Simulation summary

Task: estimate the r2SCAN result for Li4ScHf2N5 (space group P21/m).
Answer: shear modulus 131 GPa and Young's modulus 306 GPa

Task: estimate the r2SCAN result for double perovskite tricalcium tungstate.
Answer: shear modulus 70 GPa and Young's modulus 177 GPa